DFT results

Ti2Se (110) grown on LiBr (110) by r²SCAN+rVV10 → minimum distance across the interface d_min 2.59 angstrom, interfacial dipole 0.794 eV
Pt (111) on a ZnTe (110) substrate, fit 2 by r²SCAN+rVV10 with HSE06 band edges (remark: this method failed a lab check: a barrier's change between two metals on one substrate) → electron injection barrier 0.955 eV, hole injection barrier 1.08 eV
PbY2TiTa2O12 (P2_1) by r²SCAN → magnetic moment 0.00 μ_B/atom
P42/nmc ZrO2(101) on C2/c SrSiO3(10-1), fit 3 by r²SCAN+rVV10 → ideal work of separation 1.05 J m⁻², minimum distance across the interface d_min 2.06 angstrom, interfacial dipole 0.338 eV